Simulation summary

crystal; symmetry; system; theory; remark; result
In3As2; R-3m, #166; -; LDA; -; density of states within about 0.2 eV of the Fermi level 0.382 states/eV per atom
Ca3AlO; Pm-3m, #221; -1% uniaxial strain along [110]; LDA; -; density of states within about 0.2 eV of the Fermi level 0.739 states/eV per atom
TiPtPd2; P4/mmm, #123; on the lattice of HfPtPd2; PBEsol; doubtful: the average over energy may be far from the value at the Fermi level itself, and can even change the other way; "density of states within about 0.2 eV of the Fermi level 0.497 states/eV per atom; mean Fermi velocity 2.119 10⁵ m/s"
TaW5Nb2; I4/mmm, #139; on the lattice of TaW5Mo2; SCAN+rVV10; -; density of states within about 0.2 eV of the Fermi level 0.409 states/eV per atom
CeCuOS; P4/nmm, #129; -; WC; -; "density of states within about 0.2 eV of the Fermi level 1.451 states/eV per atom; spin polarisation near the Fermi level 95.05 %; largest spin moment on one atom 0.833 μB"
Co2NiCdN; P4/mmm, #123; -; r2SCAN+SOC; -; "density of states within about 0.2 eV of the Fermi level 0.447 states/eV per atom; largest spin moment on one atom 1.463 μB; largest orbital moment on one atom, in size 0.027 μB"
HfAl2Si; Cmcm, #63; -; HSE06; doubtful: the k-mesh, or the interpolation on it, may be too coarse; density of states within about 0.2 eV of the Fermi level 0.274 states/eV per atom
3R-TaS2; R3m; +2% biaxial strain in the (0001) plane, other dimensions held; r2SCAN+D3(BJ); -; "density of states within about 0.2 eV of the Fermi level 0.806 states/eV per atom; mean Fermi velocity 2.479 10⁵ m/s; energy relative to the unstrained cell 13.21 meV/atom; mean in-plane stress, positive in tension 5.232 GPa"
Pb3Si2C3; Fmm2, #42; -; BEEF-vdW; -; density of states within about 0.2 eV of the Fermi level 0.592 states/eV per atom
TiCu2Sn; P4/mmm, #123; -; PBEsol; -; "density of states within about 0.2 eV of the Fermi level 0.721 states/eV per atom; mean Fermi velocity 3.273 10⁵ m/s; Drude plasma energy (mean over directions) 4.168 eV; Drude plasma energy (in the basal plane) 4.100 eV; Drude plasma energy (along c) 4.301 eV; resistivity times mean free path, ρλ (mean over directions) 10.64 10⁻¹⁶ Ω m²"
TiSTe; R-3m, #166; -; HSE06+D3(BJ); -; "density of states within about 0.2 eV of the Fermi level 0.243 states/eV per atom; shear modulus (Hill average) 28.71 GPa; Young's modulus (Hill average) 70.56 GPa; elastic constant C11 109.6 GPa; elastic constant C12 28.16 GPa; elastic constant C13 15.88 GPa"
AlB3As4; R3m; -; GFN1-xTB (tight binding); -; density of states within about 0.2 eV of the Fermi level 0.045 states/eV per atom
LaNiCuSi; P-6m2, #187; on the lattice of SrNiCuSi; PBEsol; -; density of states within about 0.2 eV of the Fermi level 0.732 states/eV per atom
YMn2SiP; I4mm, #107; -; r2SCAN+rVV10; -; "density of states within about 0.2 eV of the Fermi level 0.316 states/eV per atom; spin polarisation near the Fermi level 6.68 %; largest spin moment on one atom 2.231 μB"
Sc2Ru3Ni; R-3m, #166; -; M06-SX; -; density of states within about 0.2 eV of the Fermi level 0.295 states/eV per atom
La3In2Al; P-3m1, #164; -; optB88-vdW; -; density of states within about 0.2 eV of the Fermi level 0.551 states/eV per atom
Ba4Hg; I4/m, #87; -; r²SCAN; -; density of states within about 0.2 eV of the Fermi level 1.113 states/eV per atom
In2GaAs2Sb; P3m1, #156; -; TM; -; density of states within about 0.2 eV of the Fermi level 0.054 states/eV per atom
ordered W1.5Mo1.5Al; Pmm2, #25; -; HSE06; -; density of states within about 0.2 eV of the Fermi level 0.356 states/eV per atom
Zn4La; I4/mmm, #139; -; HSE06; -; density of states within about 0.2 eV of the Fermi level 0.215 states/eV per atom
ordered Ta0.25Nb0.75Mo; Pmmm, #47; +1.6% uniaxial strain along [010]; r2SCAN+SOC; -; "density of states within about 0.2 eV of the Fermi level 0.595 states/eV per atom; energy relative to the unstrained cell 2.407 meV/atom; uniaxial stress, positive in tension 2.788 GPa"
ZrTe2S; P21/m; on the lattice of TiTe2S; rVV10; -; density of states within about 0.2 eV of the Fermi level 0.222 states/eV per atom
Sc3S2; R-3m, #166; -; r2SCAN+rVV10; -; density of states within about 0.2 eV of the Fermi level 0.847 states/eV per atom
TaZrN2; Pmc2_1, #26; -; HSE06; -; density of states within about 0.2 eV of the Fermi level 0.201 states/eV per atom